Computed values

## Ti3WZn2 (space group P4/mmm), at the lattice parameters of Ti3WAl2
PBEsol results
electrical resistivity at 300 K: 39.0 uOhm cm